Task: estimate the r2SCAN result for the (100) surface of EuAu2Ge2 in I4/mmm (8.8 Å film).
Answer: calculated band gap 0.00 eV

Task: estimate the HISS result for K2VBr6 in C2/m.
Answer: calculated band gap 2.39 eV

Task: estimate the HSE06 result for an orthorhombic FeLiO3(100) slab in #52 (4.8 Å thick film) (remark: not the ground state).
Answer: calculated band gap 1.45 eV

Task: estimate the WC result for the (100) surface of Ca3Y in P4/nmm (9.4 Å film).
Answer: calculated band gap 0.00 eV

Q: What does r2SCAN give for the (10-11) surface of Fe3Ga2 in R-3m (6.7 Å film)?
A: The calculated band gap is 0.00 eV.

Task: estimate the HISS result for a tetragonal NbTa4(001) slab in #87 (9.8 Å thick film).
Answer: calculated band gap 0.00 eV

Q: What does PBEsol give for orthorhombic Ir5Ti6W in #65?
A: The calculated band gap is 0.00 eV.

Task: estimate the PBEsol result for orthorhombic In2S2Se2Zn in #35.
Answer: calculated band gap 0.97 eV